GGA-PBE predicts that a (11-20) film of LaCuO2 (about 8 Å thick, with In for the outermost La) has an E<sub>vac</sub> − E<sub>CBM</sub> of 3.75 eV.
GGA-PBEsol predicts that a (001)-oriented monoclinic GaAlO<sub>3</sub> surface (11.1 Å film) has an E<sub>vac</sub> − E<sub>CBM</sub> of 4.82 eV.
PBE+D4 gives a 2D sheet of BiSb<sub>3</sub>Se<sub>2</sub>Te<sub>4</sub> (space group Cm) (2 layers) (remark: doubtful) an E<sub>vac</sub> − E<sub>CBM</sub> of 4.42 eV.
r²SCAN predicts that the (11-20) surface plane of NaSnP (sodium tin phosphide) (space group P6<sub>3</sub>mc) (3.8 Å film) has an E<sub>vac</sub> − E<sub>CBM</sub> of 3.07 eV.